Simulation summary

PBEsol run on tetragonal IrPtSn4 in P4/mmm, tetragonal finished: density of states within about 0.2 eV of the Fermi level = 0.239 states/eV per atom, shear modulus (Hill average) = 37.60 GPa, Young's modulus (Hill average) = 102.1 GPa, elastic constant C11 = 169.1 GPa, elastic constant C12 = 99.81 GPa, elastic constant C13 = 90.74 GPa